Y4BiTe3 in Cmmm, neutral Te-on-Bi antisite, 32-atom cell, from the pure elements by rMS-RPBEl (remark: doubtful: it includes the strain energy of another functional's geometry) -> ΔEf -0.62 eV